First-principles data

the reaction Mo((CH3)3CN)2(N(CH3)2)2* → Mo((CH3)3CN)2(N(CH3)2)* + N(CH3)2* on Mo(321) precovered with 7.8 O per nm² (1.67 nm² cell) was studied in r²SCAN+rVV10//rev-vdW-DF2 (remark: the same calculation in rev-vdW-DF2 missed its lab check on clean surfaces' barriers; the layer rearranges into a higher form than its reference, and a lower one may exist), where its transition-state energy referenced to the vapour-phase reactant equals -2.67 eV and its ETS(covered) − ETS(clean), both relative to the gas phase equals 2.52 eV.
Within rev-vdW-DF2, the surface step CH3NH2* → CH3* + NH2* on Al-terminated ZrAl3(110) with the D0₂₃ structure is found to have a C-N bond length in the transition state (breaking bond) of 2.25 Å, a rigid-slab imaginary frequency at the first-order saddle point, given as a positive number of 584 cm^-1, a net Bader charge of the adsorbate at the transition state of -0.60 e and a ΔZPE‡ (forward) of -0.20 eV.
subsurface oxygen occupying an interstitial position in Ru(0001) (weakest-bound O at 10.5 atoms/nm² (6/cell), most stable subsurface site at depth ≤ 2.15 Å, others still adsorbed) was studied in rev-vdW-DF2, where its signed vertical distance of O above the clean slab's top atoms equals -1.13 Å, its O–Ru nearest-neighbour distance equals 1.91 Å, its shortest distance from this oxygen atom to another oxygen atom of the layer equals 3.29 Å and its Bader charge on O equals -0.88 e.
a Σ = 13 (510)[001] symmetrical tilt grain boundary decorated with nitrogen in face-centred cubic Cu (interstitial, 3.07 solute atoms/nm²) was studied in r2SCAN meta-GGA, where its minimum N-Cu distance equals 1.87 Å, its net atomic charge of the N solute from Bader analysis equals -1.26 e and its GB expansion along the plane normal, referenced to the clean GB equals 0.13 Å.
Within PBE0-D3(BJ) on r²SCAN+rVV10 geometries, the reaction In-O + NH3 → In-NH2 + H-O of one molecule with one In-O bond in non-crystalline InGaZnO4 (at one 2.27 Å bond picked for a low product, with the attacked In bonded to 5 O, and the leaving O to 1 Ga, 2 Zn and 1 In at angles of 90°, 95° and 118° to the bond) (remark: a learned potential made the glass) is found to have a calculated zone-centre energy gap of the cell prior to the molecule's arrival of 3.34 eV and a calculated band gap Eg of the simulation cell (Γ point, pre-reactive complex) of 3.38 eV.
A surface N atom (bonded to H and 3 Ti, and to B of the adsorbate; donating an H bond to N; 0.4 Å above the adsorbate-free surface's top heavy atom) beside intact adsorbed BCl3 on TiN(111), with a full layer of NH in the places of the next N (coverage 1.08 per nm²) was studied in r²SCAN on r²SCAN+rVV10 geometries (remark: an idealized termination), where its ground-state Bader charge of N equals -1.76 e and its Bader charge on N in the core-hole state, including the charge of the hole equals -1.50 e.
A defect pair of F at the O position and P at the Si position (F_{O}–P_{Si}) in orthorhombic Si2N2O (disilicon dinitride oxide) (space group Cmc2_1, #36) (charge +1, spin 1/2, about C1 symmetry, nucleus: F with 1 Si at 1.60 Å, part of the defect, 2.86 Å from the atom with the most spin) was studied in PBEsol on HSE06 geometries, where its Voronoi spin population of the atom equals 0.002 electrons.
Within PBEsol ΔSCF on r²SCAN+rVV10 geometries, an In atom (bonded to 2 C, and to F of the surface) of intact adsorbed InMe3 on AlN(0001), with three F for every four top Al atoms (coverage 1.00 per nm²) (remark: its lab check passed, but had no case like this; the slab has an unscreened polarization field; partly dissociated, with a bond stretched by over 18%; the slab's own field lowers the top's lines by roughly 0.55 eV against the substrate's; its calibration, in a metal, may not carry over; at best metastable, as a reacted form is lower; a bond of the surface opens) is found to have an In 3d5/2 binding energy (referenced to the vacuum level of the adsorbate-free surface, calibrated to one measured line) of 452.11 eV.
Within HISS, model 2 of an N-containing O vacancy near the interface of SiO2 on Si(001) (in the silicon, 0.8 Å away from interface 1) (remark: one site in one model; includes a wider rearrangement of the stack; its depth differs with its charge; not checked against measurements) is found to have a nitrogen binding energy (positive when bound, relative to the free atom) for a charge-conserving reaction at q = 0 of 5.77 eV, a dissociation energy to release a free N atom with the Fermi level at the VBM of Si (positive if bound) of 6.48 eV, a binding energy relative to an isolated N atom with the Fermi level at Si midgap (positive = bound) of 5.77 eV and a binding energy Eb with respect to a free N atom (EF at the Si CBM, Eb > 0 if bound) of 5.77 eV.
Within r2SCAN meta-GGA, InAlP2 (P-4m2) with S replacing 6.25% of the P atoms, i.e. 1.4×10²¹ S atoms per cm³ (ordered alloy, neutral dopants in a periodic supercell, undoped r2SCAN lattice parameters, without SOC) (remark: the same calculation in HSE06 missed its lab check) is found to have a calculated energy gap change due to doping, between the band edges of host character of 0.030 eV.
Within r²SCAN+rVV10 + SOC, W on Hf's site beside a vacancy of S in free-standing monolayer 1T-HfS2 (remark: an unsure charge correction; such values missed their lab check) is found to have an ε(-/2-) − Ev of 2.15 eV, an Ec − ε(-/2-) of -0.59 eV and a Fermi-level position of the -1/-2 charge-state transition, with the vacuum level as zero of -4.49 eV.
Within r2SCAN meta-GGA, Mn at an interstitial site (Mn_{i}) in tetragonal Ta4N5 (space group I4/m, #87) (remark: not checked against measurements) is found to have a heat of solution of Mn from bulk manganese of 1.23 eV.
Li on Ti's site in RuTi (space group Pm-3m) was studied in optB86b-vdW on r²SCAN geometries (remark: not checked against measurements; may not be converged with the cell's size), where its defect formation energy of dissolved Li, chemical potentials fixed by bulk Li and bulk Ti equals 1.38 eV.
the reaction EtCpH* → (EtCp)* + H* on Al/Ru-terminated RuAl(110) (EtCpH: 1-ethylcyclopentadiene) was studied in optB88-vdW//rev-vdW-DF2 (remark: the same calculation in rev-vdW-DF2 missed its lab check), where its forward barrier Ea,fwd, referenced to the adsorbed reactant equals 0.58 eV and its transition-state energy referenced to the vapour-phase reactant equals -1.47 eV.
the aqueous conversion of [Cu(C2H4NO2)(H2O)] (distorted T-shaped, singlet, ligand bound by 1 O on N and 1 carbonyl O, protonated at amide N) to [Cu(C2H4NO2)(H2O)] (linear, singlet, ligand bound by 1 amide N, protonated at O on N) (ligand, in any protonation state: acetohydroxamate) was studied in LC-ωPBE-D3(BJ)/SMD//B3LYP-D4 with no outer waters (remark: not checked against measurements), where its standard Gibbs energy difference (products − reactants) at 25 °C equals -2.3 kJ/mol.
Within RPBE//r²SCAN+rVV10, the reaction Si2Cl6(g) → SiCl3* + SiCl3* (dissociative adsorption) at two neighbouring rebonded atoms at a step's foot (bare Si and bare Si) on otherwise H-passivated Si(001)-2×1 surface with rebonded SB steps (periodic surface cell, 4.73 nm²) (remark: not checked against measurements) is found to have a binding energy before reaction (negative if bound) of 0.05 eV and a ΔE_rxn from the separated reactants to the product of -1.62 eV.